Simulation summary

orthorhombic tantalum niobium carbide Ta₃Nb₃C₄ in Amm2; HSE06; atomic volume: 11.9 Å³/atom
rhombohedral ZnInAsTe in R3m; HSE06; theoretical smallest valence-to-conduction band gap at the same k-point: 0.936 eV
SrRu2O6 in P-31m, -1.6% biaxial strain in the (10-10) plane; PET-MAD-S 1.6 (machine-learned potential); lowest ω_opt(Γ) (< 0 if imaginary): 108.3 1/cm
monoclinic InGa₂AlP₂As₂ in Cm; SevenNet-0 (machine-learned potential) (remark: without LO-TO splitting); maximum zone-center phonon frequency (no LO-TO splitting): 377 1/cm
trigonal Ga₆N₄PAs in P3m1; PBEsol; lowest ω_opt(Γ) (< 0 if imaginary): 43.78 1/cm
orthorhombic intermetallic SrNiAuZn₂ in Cmcm; HSEsol; atomic volume: 19.1 Å³/atom
MgBeGe2As2P2 in C2; PBEsol; atomic volume: 20.7 Å³/atom
triclinic KAuSe₂O₈ in P1̄; r²SCAN+D3(BJ)-ATM; static refractive index n(0) averaged over directions: 1.714
orthorhombic Al₂PAsO₈ in Cmmm; r2SCAN; atomic volume: 8.5 Å³/atom
monoclinic nickel cadmium antimonide Ni₄CdSb in C2/m; LDA (remark: doubtful); atomic volume: 12.9 Å³/atom
cubic Rb₃SeO₄H in P4̄3m, on the lattice of Cs3SeO4H; r²SCAN+D4; lowest ω_opt(Γ) (< 0 if imaginary): 43.95 1/cm; average ε_∞: 2.275; static refractive index n(0) averaged over directions: 1.508; Δn (n_e − n_o): 0.000
orthorhombic Te in Fmmm; HLE17; DOS within ~0.4 eV of E_F: 0.729 states/eV per atom
tetragonal beryllium selenide BeSe in P4₂/mnm; PBEsol; theoretical bandgap energy: 2.73 eV [observed: BeSe (adamantine, F-43m): band gap 4.3 eV (300 K)]
monoclinic Be₃ZnSeTe₃ in Pm, -2% biaxial strain in the (100) plane; GFN1-xTB (tight binding) (remark: without LO-TO splitting); maximum zone-center phonon frequency (no LO-TO splitting): 678 1/cm
tetragonal intermetallic ScPd₂Cu in I4/mmm; optB88-vdW; atomic volume: 15.5 Å³/atom
orthorhombic In₂NSb in Pmc2₁; HSE06; theoretical bandgap energy: 0.00 eV
monoclinic NbW₂S₄Te₂ in Cm, at 4.5 GPa; HSE06+D3(BJ); atomic volume: 18.0 Å³/atom
rhombohedral sodium dysprosium sulfide NaDyS₂ in R3̄m, -1% biaxial strain in the (11-20) plane; PBEsol (remark: without LO-TO splitting); maximum zone-center phonon frequency (no LO-TO splitting): 268 1/cm
hexagonal sodium gallium silicide NaGaSi in P6₃/mmc; PBEsol (remark: without LO-TO splitting); maximum zone-center phonon frequency (no LO-TO splitting): 389 1/cm
rhombohedral lutetium gallium aluminum oxide LuGaAl₂O₆ in R3m; PBEsol; elastic stiffness c13: 130.2 GPa; elastic stiffness c33: 318.2 GPa; elastic stiffness c44: 107.6 GPa; Poisson's ratio from the Hill-averaged bulk and shear moduli: 0.321; polycrystalline longitudinal sound velocity: 7.017 km s⁻¹; polycrystalline shear wave velocity: 3.603 km s⁻¹
MnCdSe2 in R-3m; MACE-MPA-0 (machine-learned potential) (remark: doubtful: it relaxed to a cell whose proportions differ from the given one's by over 8%); elastic stiffness c11: 58.14 GPa; elastic stiffness c12: 17.18 GPa; elastic stiffness c13: 9.48 GPa; elastic stiffness c33: 24.42 GPa; elastic stiffness c44: -1.47 GPa
Sc2Rh6B in Fm-3m; r2SCAN; total EPC strength λ: 0.283; electron mean free path at 300 K: 8.770 nm
hexagonal zinc selenide ZnSe in P6₃mc, on the lattice of ZnS; r2SCAN; total (electronic + ionic) dielectric constant: 8.0 [observed: unstrained ZnSe (zincblende, F-43m): static permittivity 9.2]
hexagonal intermetallic SrAg₄Zn in P6̄m2; PBEsol; atomic volume: 20.4 Å³/atom